r2SCAN+rVV10 gives As4S6 (Fd-3m) a lattice energy (E_latt) of 94.9 kJ mol⁻¹.